crystal, symmetry, functional, remark, formation energy per atom [eV/atom]
TiMo7, Cmmm, r2SCAN, -, -0.09
CsTlIBr2, P4/mmm, MACE-MPA-0 (machine-learned potential), -, -1.19
double perovskite LiSr2ReO6, I4/m, SevenNet-l3i5 (machine-learned potential), -, -2.34
HfIr3Co2RhAs4, Amm2, WC, doubtful: it includes the strain energy of another functional's geometry, -0.28
Sn2S3Te, Pm, PET-OMat-S (machine-learned potential), doubtful: it includes the strain energy of another functional's geometry, -0.25
Li2La2In11Ga, Fmm2, PBE, doubtful: it includes the strain energy of another functional's geometry, -0.27
GaAl3As2SbP, Pm, PBE+D3, -, -0.39
Mo2AsP, Pmc2_1, LDA, doubtful: it includes the strain energy of another functional's geometry, -0.42